DFT results

4H-silicon carbide, $\mathrm{Si_{i}}$ center, spin-polarized, total moment 1 μB at charge state -1 and 0 μB at charge state -2 / HISS (remark: one charge is never the lowest (negative U); such values missed their lab check) / emission width at 0 K (hole capture at charge -2) 0.39 eV
monoclinic hafnium dioxide, $\mathrm{C_{O}}$ center, O site surrounded by 4 Hf atoms averaging 2.20 Å away, m$_{tot}$(q = +1) = 1 μB, m$_{tot}$(q = 0) = 0 μB, q = +1 not in its ground-state configuration / HSE06 (remark: one charge is never the lowest (negative U); such values missed their lab check) / emission width at 0 K (electron capture at charge +1) 0.52 eV
sapphire (aluminium oxide), $\mathrm{Ru_{i}}$ center, spin-polarized, total moment 1 μB at charge state -1 and 0 μB at charge state -2 / r2SCAN (remark: one charge is never the lowest (negative U); such values missed their lab check) / emission width at 0 K (hole capture at charge -2) 0.63 eV
wurtzite GaN (P63mc), Sc on Ga's site next to a vacancy of N, net spin 1 μB at charge 0 and 2 μB at charge -1 / HSE06 (remark: the spin is unsure; such values missed their lab check) / emission width at 0 K (hole capture at charge -1) 0.38 eV
diamond cubic silicon (Fd$\bar{3}$m), $\mathrm{Co_{i}}$ center, spin-polarized, total moment 2 μB at charge state +1 and 1 μB at charge state 0 / HSE06 (remark: the spin is unsure; a lower electronic state was found; such values missed their lab check) / emission width at 0 K (hole capture at charge 0) 0.17 eV
α-quartz SiO2 (P3221), P on Si's site, net spin 1 μB at charge 0 and 0 μB at charge -1, in a metastable form at charge -1 / HSE06 (remark: one charge is never the lowest (negative U); such values missed their lab check) / emission width at 0 K (hole capture at charge -1) 0.76 eV
β-gallia, $\mathrm{Hg_{Ga}}$ center, 6-fold O-coordinated Ga site, mean distance 2.00 Å, total magnetic moment 2 μB for q = +1 and 1 μB for q = 0 / HISS (remark: the host also self-traps holes; such values missed their lab check) / emission width at 0 K (hole capture at charge 0) 0.48 eV
ordered Hf$_{0.5}$Zr$_{0.5}$O$_2$ (Pc), $\mathrm{Mn_{Hf}}$ center, spin-polarized, total moment 4 μB at charge state -1 and 5 μB at charge state -2 / HSE06 (remark: such values missed their lab check) / emission width at 0 K (electron capture at charge -1) 0.63 eV
β-silicon nitride, $\mathrm{Rh_{Si}}$ center, spin-polarized, total moment 1 μB at charge state -4 and 0 μB at charge state -5 / DD-r2SCAN (remark: an unsure charge correction; such values missed their lab check) / emission width at 0 K (hole capture at charge -5) 0.53 eV
diamond-cubic germanium (Fd$\bar{3}$m), $\mathrm{Se_{Ge}}$ center, spin-polarized, total moment 0 μB at charge state +2 and 1 μB at charge state +1 / HISS (remark: such values missed their lab check) / emission width at 0 K (electron capture at charge +2) 0.06 eV / emission width at 0 K (hole capture at charge +1) 0.06 eV